Within r2SCAN meta-GGA, Sc2(HPO3)3 [P63/m] (evaluated at temperature T = 300 K) is found to have a lattice thermal conductivity (a) of 1.1 W/(m K), a lattice thermal conductivity (b) of 1.1 W/(m K) and a lattice thermal conductivity (c) of 5.1 W/(m K).
Within r2SCAN meta-GGA, Ga2Al2As2O9 [Pbam] (at 600 K) is found to have a median free path (heat carriers) of 36 nm and a median lifetime (heat carriers) of 9.4 ps.
Within r²SCAN with HSE06 band edges, a C_N center in Ba4B2ON4 [Cmce] is found to have a relaxation energy (electron capture at charge 0) of 0.59 eV.
A Cl_O center in GaNbO4 (gallium niobate) [C2/m] (4i site at (0.14, 0, 0.02), under the growth conditions most favorable for the defect) was studied in r²SCAN with HSE06 band edges, where its formation energy with Fermi level in mid gap equals 0.38 eV.
Within r2SCAN meta-GGA, LaCu2Au10 [Fmmm] is found to have a field gradient Vzz (La) of 0.35 ×10²¹ V/m² and a field gradient's asymmetry (La) of 0.80.
Zn2GeSiN4 [P21] was studied in r2SCAN meta-GGA (remark: signs depend on the cell's orientation), where its electrons' part of the Pockels coefficient (r43) equals 0.35 pm/V, its electrons' part of the Pockels coefficient (r22) equals -0.58 pm/V, its electrons' part of the Pockels coefficient (r61) equals 0.27 pm/V, its electrons' part of the Pockels coefficient (r12) equals 0.28 pm/V, its electrons' part of the Pockels coefficient (r41) equals -0.09 pm/V and its electrons' part of the Pockels coefficient (r63) equals -0.09 pm/V.
A Nb_i center in stibiocolumbite (NbSbO4) was studied in r²SCAN with HSE06 band edges (remark: further charges may be stable), where its zero phonon line (hole capture at charge 0) equals 2.43 eV, its relaxation energy (hole capture at charge 0) equals 0.33 eV, its emission peak if radiative (hole capture at charge 0) equals 2.10 eV and its emission width at 300 K (hole capture at charge 0) equals 0.45 eV.
SrTi2Pt2 [I4/mmm] was studied in r2SCAN meta-GGA, where its field gradient Vzz (Pt) equals -23.0 ×10²¹ V/m² and its field gradient's asymmetry (Pt) equals 0.00.
Al2O3 [Pna21] was studied in r2SCAN meta-GGA (remark: signs depend on the cell's orientation), where its ions' part of the Pockels coefficient (r13) equals -0.05 pm/V and its ions' part of the Pockels coefficient (r51) equals 0.08 pm/V.
FeCo2 [P-3m1] was studied in r²SCAN+SOC, where its orbital moments (spins along c, Fe) equals 0.054 μB and its orbital moments (spins along a, Fe) equals 0.053 μB.
Within r²SCAN+rVV10 shifted to the HSE06 gap, C15H17N3O3S [P-1] is found to have a Abbe number of 4.4.
Zr on Ga's site next to a vacancy of O in beta-Ga2O3 [C2/m] was studied in PBE0, where its binding energy (positive if they attract) (Zr_Ga(+1) + v_O(0) → Zr_Ga–v_O(+1)) equals -0.51 eV.
Mn2Pd6Au [Fmmm] was studied in r²SCAN+SOC, where its orbital moments (spins along a, Mn) equals 0.018 μB and its orbital moments (spins along b, Mn) equals 0.013 μB.
Within G0W0 from HSE06, pyrochlore yttrium dititanate (based on the r2SCAN crystal structure) is found to have a calculated band gap of 5.0 eV.
Within r²SCAN with HSE06 band edges, interstitial H in MgZn2O3 [Imm2] (in the growth that favours it most) is found to have a formation energy with Fermi level in mid gap of 0.64 eV.
Within r²SCAN with HSE06 band edges, a Zr_La center in LaMg2NbN4 [Pmn21] (remark: further charges may be stable) is found to have a transition level below conduction band (+1/0) of 0.50 eV.
Within r²SCAN+SOC, Y3Fe2 [P4/mbm] is found to have a magnetic anisotropy constant of 0.48 MJ/m³, a magnetic anisotropy energy of 0.18 meV per magnetic atom, a magnetic anisotropy field of 4.0 T, a magnetic hardness parameter of 2.55 and a bound on the energy product of 18 kJ/m³.
Within r²SCAN+SOC, CrFe2Rh9 [P4/mmm] is found to have an orbital moments (spins along c, Cr) of 0.011 μB, an orbital moments (spins along c, Fe) of 0.060 μB, an orbital moments (spins along [110], Cr) of 0.003 μB and an orbital moments (spins along [110], Fe) of 0.061 μB.
Within HSE06+SOC, holes in VFeRuAl [F-43m] is found to have a highest power factor over relaxation time (with a coefficient of at least 100 microvolt per K, 300 K) of 9.4 ×10¹⁰ W/(m K² s).
Within r2SCAN meta-GGA, Gd2IrPb [P4/mmm] is found to have a quadrupole coupling size (Ir) of 96.3 MHz and a highest NQR line (Ir) of 48.1 MHz.
The 197Au Mössbauer spectrum of YMg2Au [Cmcm] was studied in r2SCAN meta-GGA, where its quadrupole splitting (Au) equals 0.74 mm/s, its field gradient Vzz (Au) equals 6.83 ×10²¹ V/m² and its field gradient's asymmetry (Au) equals 0.33.
Within r2SCAN meta-GGA, amorphous Al0.8Y0.2O1.29N0.14 on top of AlGaAs2 (remark: a learned potential made the glass; this method failed its lab check) is found to have an insulator density of 3.499 g/cm³ and an insulator's optical permittivity of 3.098.
Within r2SCAN meta-GGA, FeZr2S4 [Cm] is found to have a rms displacement along one axis at 0 K (Fe) of 0.043 Å, a rms displacement along one axis at 0 K (Zr) of 0.038 Å and a rms displacement along one axis at 0 K (S) of 0.048 Å.
ScVRh4Ga2 [P4/mmm] was studied in r²SCAN+SOC, where its magnetic anisotropy constant equals -0.50 MJ/m³ and its magnetic anisotropy energy equals -0.35 meV per magnetic atom.
YNi2Ga2 [P4/nmm] was studied in r2SCAN meta-GGA, where its elastic constant (C66) equals 38.6 GPa.
I-42d CdGeAs2(110) on Pna21 BiInO3(100) was studied in r²SCAN+rVV10 with HSE06 band edges (remark: this method missed its lab check), where its conduction offset (film less substrate) equals -1.34 eV.
Within r²SCAN+SOC, Ta6MoFe5 [Cmmm] is found to have a magnetic anisotropy energy of 1.8 meV per magnetic atom.
Within r2SCAN meta-GGA, the 197Au Mössbauer spectrum of FePdPtAu [P4mm] is found to have a quadrupole splitting (Au) of 0.23 mm/s, a field gradient Vzz (Au) of 2.15 ×10²¹ V/m² and a field gradient's asymmetry (Au) of 0.00.
Within r2SCAN meta-GGA, Sr3Au4Si2 [C2/m] is found to have a field gradient's asymmetry (Si) of 0.92.
amorphous strontium oxide on top of gallium phosphide was studied in r2SCAN meta-GGA (remark: a learned potential made the glass; this method failed its lab check), where its insulator density equals 4.264 g/cm³ and its insulator's optical permittivity equals 3.365.
Interstitial O in Pr4Ga2O9 [P21/c] (in the growth that favours it most) was studied in r²SCAN with HSE06 band edges, where its formation energy with Fermi level at valence band top (charge +2) equals -0.20 eV and its formation energy with Fermi level at valence band top (charge +1) equals 0.54 eV.
Within r2SCAN meta-GGA, La2Ir2Cu [C2/c] is found to have a field gradient Vzz (Ir) of -38.2 ×10²¹ V/m² and a field gradient's asymmetry (Ir) of 0.82.